Calculated properties

a (101̄0)-oriented delafossite copper scandium oxide surface [R3̄m] (film 4.6 angstroms in thickness) was studied in GGA-PBEsol, where its work function equals 4.38 eV.
a (112̄0)-oriented WC-type niobium nitride surface [P6̄m2] (film 7.3 angstroms in thickness) was studied in r2SCAN meta-GGA, where its work function equals 4.11 eV. When NbN (phase not stated) is measured, the work function is 3.92 eV.
Within GGA-PBEsol, a (010)-oriented RbKRe₄As₄ surface [C2/m] (film 5.9 angstroms in thickness) is found to have a work function of 3.92 eV.
Within optB86b-vdW, a 2D sheet of TiSSe (remark: doubtful) is found to have a work function of 5.59 eV.
Within GGA-PBEsol, a (110)-oriented TiMo₆ surface [C2/m] (film 8.6 angstroms in thickness) is found to have a work function of 4.36 eV.
The (100) surface of IrPtGe2 [Pmn21] (7.4 Å film) was studied in r2SCAN meta-GGA, where its work function equals 4.81 eV.
The (100) surface of Ir2B3 [C2/m] (20.9 Å film) was studied in optB88-vdW, where its work function equals 5.31 eV.
Within GGA-PBEsol, a (100)-oriented WMoN₂ surface [Imm2] (film 7.2 angstroms in thickness) is found to have a work function of 4.28 eV.
Within DFT-LDA, the (101) surface of CuO [P42/mmc] (10.3 Å film) is found to have a work function of 5.83 eV. As measured, CuO (tenorite, C2/c) has a work function of 5.3 eV.
Within r2SCAN meta-GGA, a (010)-oriented TiPtSi surface [Pnma] (film 3.8 angstroms in thickness) is found to have a work function of 4.51 eV.
a (112̄0)-oriented HfZr surface [P6̄m2] (film 9.5 angstroms in thickness) was studied in GGA-PBEsol, where its work function equals 3.20 eV.
a (010)-oriented ZrTiGe₂ surface [Amm2] (film 7.7 angstroms in thickness) was studied in GGA-PBEsol, where its work function equals 3.81 eV.
a (100)-oriented PtPd surface [C2/m] (film 9.1 angstroms in thickness) was studied in GGA-PBE, where its work function equals 5.49 eV.
a (100)-oriented RuPdGeSi surface [P2₁] (film 9.6 angstroms in thickness) was studied in GGA-PBEsol, where its work function equals 4.42 eV.
The (110) surface of Ni2GeSi [Pmm2] (4.5 Å film) was studied in GGA-PBEsol, where its work function equals 4.86 eV.
A P atom occupying a S lattice site (next to 1 Sn and 2 Ti) in a sheet of TiSnS₄ (in-plane biaxial strain ε = -3%, substitution fraction 1/24) was studied in GGA-PBE (remark: doubtful), where its work function equals 5.42 eV.